EuAg5 (P6/mmm) / r2SCAN / interband contribution to ε$_{2}$ at 0.5 eV 65 / interband contribution to ε$_{2}$ at 0.75 eV 33 / interband contribution to ε$_{2}$ at 1 eV 23 / interband contribution to ε$_{2}$ at 1.25 eV 17 / interband contribution to ε$_{2}$ at 1.5 eV 15 / interband contribution to ε$_{2}$ at 2 eV 6.9
CuAu2Sn4 (C2/m) / r2SCAN / interband contribution to ε$_{2}$ at 0.5 eV 77 / interband contribution to ε$_{2}$ at 0.75 eV 73 / interband contribution to ε$_{2}$ at 1 eV 61 / interband contribution to ε$_{2}$ at 1.25 eV 49 / interband contribution to ε$_{2}$ at 1.5 eV 39 / interband contribution to ε$_{2}$ at 2 eV 22